[PBE0-D3(BJ)//ωB97X-D3(BJ)] the gas-phase dissociative ionization e⁻ + WCpH → WH⁺ + Cp + 2 e⁻ (remark: not checked against measurements): Eth (thermochemical, 0 K) = 12.11 eV
[r²SCAN+rVV10] tetragonal (P42/nmc) Hf0.5Zr0.5O2 with Al on 12.5% of the cation sites, Si on 6.25% of the cation sites and compensating vacancies on 3.12% of the O sites, stress-free, one quasi-random Hf13Zr13Al4Si2O62 cell (remark: this method missed its lab check; the polar phase is strongly distorted; the tetragonal cell is distorted, and is tetragonal only on average): relative energy with respect to the ferroelectric Pca2_1 phase = -105.9 meV per formula unit
[PBEsol + Landauer transport] Co-doped (10-13)[1-210] symmetric tilt grain boundary in hcp Ru, Ru-site substitution, solute areal density 4.5 nm⁻² (remark: the same calculation in r2SCAN missed its lab check on pure metals' clean boundaries; the functionals differ widely on the added resistance; what a magnetic solute adds depends strongly on the functional; the functionals differ on the solute's moment; may not be converged): RA_↑ = 0.818 fΩ m², AR_↓ = 0.639 fΩ m²
[r2SCAN] α-quartz silica (#154), S at the O position neighboring a Si monovacancy, net charge 0 e (remark: such values missed their lab check): initial-state ΔBE(Si 2p) vs. defect-free crystal (single atom at r = 3.1 Å from defect center) = 0.42 eV, initial-state ΔBE(Si 2p) vs. defect-free crystal (single atom at r = 3.3 Å from defect center) = 0.63 eV, initial-state ΔBE(O 1s) vs. defect-free crystal (single atom at r = 3.3 Å from defect center) = -0.45 eV, initial-state ΔBE(Si 2p) vs. defect-free crystal (single atom at r = 3.4 Å from defect center) = -0.12 eV, O 1s binding energy shift from the defect-free crystal in the initial-state approximation, for one atom 3.5 Å from the defect centre (lower value of 2 site types at this distance) = 0.18 eV, initial-state O 1s core-level shift (CLS, binding-energy scale) from pristine bulk for one atom in the shell 3.5 Å from the defect center, higher in value of the shell's 2 site classes = 0.32 eV
[PBEsol] perovskite SrTiO₃:Ca (4 Ca_Sr per 8 f.u.), single SQS, (110) film under +2% biaxial strain, space group P1, pseudocubic axes a ≤ b (remark: the same calculation in r2SCAN+rVV10 missed its lab check; the perovskite cell's tilts and polarity may come from its cation order; for one orientation of the dopants; the cell is polar, so this may be a frozen ferroelectric's response; r2SCAN+rVV10 missed a lab check of how strain shifts anatase's soft mode; omits the quantum motion that keeps real SrTiO3 non-polar): soft phonon frequency for polarization along a = 50 1/cm, b-axis soft-mode frequency = 84 1/cm, frequency of the soft mode polarized along c = 66 1/cm, proportion of the ionic dielectric response along a arising from the soft phonon = 0.26, relative contribution of the soft mode to the lattice dielectric constant along b = 0.14, fractional soft-mode contribution to ε_ion along c = 0.17
[scalar-relativistic MP2] Nb–Ru pair (neutral atoms, isolated), lowest state identified, spin-unrestricted SCF (remark: less sure, as one determinant describes the pair poorly; unlike r2SCAN's): number of unpaired electrons (nα − nβ) at r = 2 Å = 3
[r2SCAN] wurtzite-structure GaN with 8.33% of its cation sites occupied by La, (0001)-oriented film at -3% biaxial strain, single Ga₄₄La₄N₄₈ special quasirandom structure, lowest unconstrained polarization-switching path found for 48 formula units (remark: not checked against measurements): ferroelectric switching energy barrier = 86.8 meV per formula unit
[B2GP-PLYP-D3(BJ)//ωB97X-D3(BJ)] fragmentation of gaseous In(SiCl₃)Cl₂ into InCl₂ and SiCl₃⁻ upon electron capture (remark: not checked against measurements): Eth (thermochemical, 0 K) = -0.30 eV